DFT results

A free-standing 1.2 nm diameter [100] nanowire of Al1 Pt1 [P213] (38-atom Al19Pt19 repeat unit) was studied in PBEsol on rescaled r²SCAN geometries (remark: not checked against measurements), where its per-atom excess energy E_exc vs. bulk (0 K) equals 0.591 eV atom⁻¹ and its excess energy per unit nominal surface area at 0 K equals 1.97 J m⁻².

A free-standing 1.35 nm diameter [001] nanowire of Al2 Cu1 [I4/mcm] (48-atom Al32Cu16 repeat unit) was studied in PBEsol on rescaled r²SCAN geometries (remark: not checked against measurements; partly reconstructed from the ideal cut), where its per-atom excess energy E_exc vs. bulk (0 K) equals 0.386 eV atom⁻¹ and its excess energy per unit nominal surface area at 0 K equals 1.45 J m⁻².

Within r²SCAN, a free-standing 0.46 nm diameter [100] nanowire of Ag [Fm-3m] (periodic cell containing 4 atoms) (remark: not checked against measurements) is found to have a per-atom excess energy E_exc vs. bulk (0 K) of 1.190 eV atom⁻¹ and an excess energy per unit nominal surface area at 0 K of 1.28 J m⁻².

Within r²SCAN on rescaled PBEsol geometries, a free-standing 0.98 nm diameter [110] nanowire of Pt [Fm-3m] (periodic cell containing 14 atoms) (remark: not checked against measurements) is found to have a per-atom excess energy E_exc vs. bulk (0 K) of 0.759 eV atom⁻¹ and an excess energy per unit nominal surface area at 0 K of 1.96 J m⁻².

A free-standing 1.47 nm diameter [100] nanowire of RuAl [Pm-3m] (38 atoms per repeat, as Al19Ru19) was studied in PBEsol on rescaled r²SCAN geometries (remark: not checked against measurements), where its per-atom excess energy E_exc vs. bulk (0 K) equals 0.631 eV atom⁻¹ and its excess energy per unit nominal surface area at 0 K equals 2.81 J m⁻².

A free-standing 0.77 nm thick (100) film of Ni1 Si1 [Pnma] (12 atomic layers, Si termination top and bottom, bulk-truncated d12(Si–Ni) = 0.87 Å) was studied in r²SCAN (remark: not checked against measurements), where its per-atom excess energy E_exc vs. bulk (0 K) equals 0.449 eV atom⁻¹ and its excess energy per unit nominal surface area at 0 K equals 2.32 J m⁻².

A free-standing 0.48 nm thick (0001) film of Mo1 P1 [P-6m2] (3 atomic planes, top and bottom surfaces terminated by molybdenum) was studied in RPBE on rescaled r²SCAN geometries (remark: not checked against measurements), where its E − E_bulk per atom (0 K, μ of excess atoms set to that of metallic Mo) equals 1.152 eV atom⁻¹ and its excess energy normalised by nominal surface area (T = 0 K, extra atoms referred to molybdenum metal) equals 3.02 J m⁻².

A free-standing 0.69 nm thick (11-20) film of Os [P63/mmc] (5 ML thick) was studied in PBEsol on rescaled r²SCAN geometries (remark: not checked against measurements), where its per-atom excess energy E_exc vs. bulk (0 K) equals 1.140 eV atom⁻¹ and its excess energy per unit nominal surface area at 0 K equals 4.48 J m⁻².

Within RPBE on rescaled r²SCAN geometries, a free-standing 0.82 nm thick (111) film of Co1 Si2 [Fm-3m] (atomic layers: 8, termination: Si on both faces, as-cut spacing to next Si layer: 1.53 Å) (remark: not checked against measurements) is found to have an excess energy with respect to bulk at 0 K with diamond-cubic silicon as the reference for surplus atoms of 0.321 eV atom⁻¹ and an E_excess/A_nominal at 0 K (surplus atoms vs. diamond Si) of 1.64 J m⁻².

Within r²SCAN, a free-standing 1.09 nm thick (112) film of NbP [I41md] (10 atomic layers, unlike faces with the top one Nb-terminated) (remark: not checked against measurements; magnetic here, unlike the bulk, perhaps spuriously) is found to have a per-atom excess energy E_exc vs. bulk (0 K) of 0.395 eV atom⁻¹ and an excess energy per unit nominal surface area at 0 K of 2.15 J m⁻².

Within RPBE on rescaled r²SCAN geometries, a free-standing 0.48 nm diameter [110] nanowire of Si2 W1 [I4/mmm] (6-atom W2Si4 repeat unit) (remark: not checked against measurements; partly reconstructed from the ideal cut; run without spin, though it may be magnetic) is found to have a per-atom excess energy E_exc vs. bulk (0 K) of 1.362 eV atom⁻¹ and an excess energy per unit nominal surface area at 0 K of 1.89 J m⁻².

A free-standing 0.77 nm diameter [111] nanowire of Au [Fm-3m] (periodic cell containing 19 atoms) was studied in r²SCAN (remark: not checked against measurements; partly reconstructed from the ideal cut), where its per-atom excess energy E_exc vs. bulk (0 K) equals 0.650 eV atom⁻¹ and its excess energy per unit nominal surface area at 0 K equals 1.14 J m⁻².

A free-standing 1.86 nm thick (111) film of Cu [Fm-3m] (9 ML thick) was studied in r²SCAN (remark: not checked against measurements), where its per-atom excess energy E_exc vs. bulk (0 K) equals 0.118 eV atom⁻¹ and its excess energy per unit nominal surface area at 0 K equals 1.54 J m⁻².

Within r²SCAN, a free-standing 0.83 nm diameter [10-10] nanowire of C1 W1 [P-6m2] (26-atom W13C13 repeat unit) (remark: not checked against measurements; magnetic here, unlike the bulk, perhaps spuriously) is found to have a per-atom excess energy E_exc vs. bulk (0 K) of 1.398 eV atom⁻¹ and an excess energy per unit nominal surface area at 0 K of 4.43 J m⁻².

A free-standing 1.82 nm thick (100) film of Ta [Im-3m] (11 atomic layers) was studied in PBEsol on rescaled r²SCAN geometries (remark: not checked against measurements), where its per-atom excess energy E_exc vs. bulk (0 K) equals 0.338 eV atom⁻¹ and its excess energy per unit nominal surface area at 0 K equals 2.76 J m⁻².

A free-standing 0.23 nm thick (110) film of Mo1 Si2 [I4/mmm] (number of atomic layers N = 1) was studied in PBEsol on rescaled r²SCAN geometries (remark: not checked against measurements), where its per-atom excess energy E_exc vs. bulk (0 K) equals 1.880 eV atom⁻¹ and its excess energy per unit nominal surface area at 0 K equals 2.56 J m⁻².